DFT results

Within HSEsol, neodymium borate (NdBO$_{3}$) (space group Pnma) (3 GPa) is found to have a calculated energy gap of 5.47 eV.
Within PBE0, strontium titanium oxide (SrTiO$_{3}$) (space group P6$_{3}$/mmc) (+2.4% isotropic strain within the (0001) plane) is found to have a calculated energy gap of 3.95 eV. Experimentally, unstrained SrTiO3 (Pm-3m) has a band gap of 3.2 eV (bulk).
Within r2SCAN0, Cd$_{2}$Hg$_{2}$ZnTe$_{5}$ (space group Imm2) is found to have a calculated energy gap of 1.65 eV.
Ag$_{2}$Cu$_{2}$Al (space group Immm) was studied in r2SCAN, where its calculated energy gap equals 0.00 eV.
Within HSE06, MgZn3S2Se2 (space group P3m1) (-2.25% uniaxial strain along [0001]) is found to have a calculated energy gap of 2.68 eV.
Within PBE0, Rb$_{3}$K$_{3}$Ag$_{2}$O$_{2}$ (space group P4mm) is found to have a calculated energy gap of 1.71 eV.
Within HSE06, InAlP$_{2}$ (space group Pmn2$_{1}$) is found to have a calculated energy gap of 2.27 eV. In experiments on Al0.5In0.5P (alloy, F-43m), the smallest direct gap is 2.61 eV (film, 6e+17 carriers per cm³, p-type cladding layer in laser structure, photoreflectance).
WGe2 (space group I4/mmm) (-1.5% uniaxial strain along [001]) was studied in PBE+SOC, where its calculated energy gap equals 0.00 eV.